Q: What does r2SCAN+rVV10 give for a neutral P atom on N's site in bare GaN(11-20) (1.14 nm² cell)?
A: The average length of the bonds to the host lattice formed by phosphorus in the topmost atomic plane is 2.31 Å, the mean P–host bond distance with P in the 2nd atomic layer is 2.23 Å, the average bond distance ⟨r⟩ to the surrounding host atoms for P in the third atomic plane is 2.22 Å, the average P bond length to host neighbours, 4th atomic layer is 2.21 Å and the mean length of the P atom's bonds to the host in the fifth atomic layer is 2.20 Å.